Simulation summary

compound; space group; system; method; remark; result
Ga2O3 in the amorphous state; -; "O vacancy holding one H (charge 0; as H on metal; the missing O was bonded to 3 Ga; nearest metals Ga at 1.8 Å, Ga at 1.8 Å, Ga at 2.5 Å, Ga at 3.1 Å and Ga at 3.4 Å)"; hybrid DFT (HSE06); "not checked against measurements; a learned potential made the glass"; excess energy over the mean of the next higher and next lower charge states (positive means never the ground state) 1.32 eV
gaseous W(CO)5⁺; -; doublet, cation of: pentacarbonyltungsten; ωB97X-D3(BJ); -; "Hirshfeld charge q(W) 0.36 e; lowest sum of C and O Hirshfeld charges within one carbonyl ligand 0.11 e; highest Hirshfeld charge on any carbonyl ligand 0.13 e; Hirshfeld spin population on the W atom 0.68; lowest spin population on any one carbonyl ligand from Hirshfeld analysis 0.04; maximum net Hirshfeld spin population (α − β) on one metal-bound CO 0.14"
(101) surface of α-cristobalite SiO2 at a coverage of 4.9 NH2 nm⁻²; -; reaction NH2* + aniline → NHPh* + NH3, supercell area 1.63 nm², p_gas = 10 Pa; transition-state theory on HSE06-D3(BJ)//r2SCAN+rVV10; "r2SCAN+rVV10 missed its lab check on sticking probabilities; the slab has a lower form; the surface is metastable, as it has a lower form"; "lg(r_net / s⁻¹) per site, competing pathways excluded, T = 150 °C -10.4; lg(r_net / s⁻¹) per site, competing pathways excluded, T = 250 °C -8.7; lg(r_net / s⁻¹) per site, competing pathways excluded, T = 350 °C -7.5; lg(r_net / s⁻¹) per site, competing pathways excluded, T = 450 °C -6.6"
Ta; Im-3m; in uniaxial strain normal to (110), lateral lattice held; DFT-PBEsol; past the first instability in r2SCAN; "true stress σ at a tensile strain of 27% 36.0 GPa; true stress σ at a tensile strain of 30% 36.5 GPa; true stress σ at a tensile strain of 33% 36.7 GPa; true stress σ at a tensile strain of 36% 36.4 GPa; true stress σ at a tensile strain of 39% 35.8 GPa"
amorphous gallium-zinc oxide (1:5 Ga:Zn); -; "Zn atom (neighbours O at 1.96, 2.03 and 2.08 Å; H at 1.68 Å; nearest metal Zn at 2.81 Å; 1.68 Å from the defect) at an O vacancy holding two H (charge +2; as one H on metal and a hydroxyl; the missing O was bonded to 4 Zn; nearest metals Zn at 2.1 Å, Zn at 2.2 Å, Zn at 2.3 Å, Zn at 2.8 Å and Zn at 3.7 Å)"; DFT (r2SCAN); "such values missed their lab check; a learned potential made the glass; the sign means little, as η is near 1"; "⁶⁷Zn quadrupole coupling constant (C_Q) -13.1 MHz; asymmetry η_Q of the quadrupole coupling tensor 0.92"
ditantalum carbide (Ta2C); P-3m1, no. 164; Ru_i defect; PBEsol on r2SCAN geometries; "not checked against measurements; a lower, disordered structure isn't counted"; E_sol(Ru) vs. bulk Ru 6.31 eV
Si0.5Ge0.5(100)-2×1 capped with one H per dimer atom; -; "etch step (*Ge)2Ge(OH)2 + H2O(g) → (*Ge)Ge(OH)3 + *GeH (H2O breaking the Ge-Ge back bond; once the site has reacted with 1 H2O), surface area of 1.22 nm² per cell"; rev-vdW-DF2//r2SCAN+rVV10; "not checked against measurements; one random arrangement of the alloy"; "energy of adsorption before the reaction step (negative if bound) -0.47 eV; E(product) − E(separated reactants) 0.25 eV"
Ti(C2H4)Br3(ads) on Al3Ti(110) with Al termination; -; -; r2SCAN+rVV10//rev-vdW-DF2; the same calculation in rev-vdW-DF2 missed its lab check; ΔE_form (ref. Ti(s), HBr(g), CH4(g), H2(g)) -4.20 eV